DFT results

1. amorphous InGaZnO4 with a low mass density of 5.24 g cm⁻³, O atom (bonded to 1 In, 1 Ga and 1 Zn; 2.68 Å from the defect) at an O vacancy (charge +2; the missing O was bonded to 1 In and 2 Ga; nearest metals Ga at 1.9 Å, Ga at 2.2 Å, In at 2.7 Å, Ga at 3.2 Å and Zn at 3.5 Å): LAK on r²SCAN geometries (remark: such values missed their lab check; a learned potential made the glass) ¹⁷O QCC (C_Q) 4.96 MHz